Calculated properties

Mo3C2Si (space group P63/mmc), W substituting for Mo (6-fold site), 1 in 24 | DFT (r2SCAN) (remark: doubtful: the cells may differ in a second way, such as a distortion that only some of them made, so their differences needn't come from the stated change) | substitution energy E_sub 0.18 eV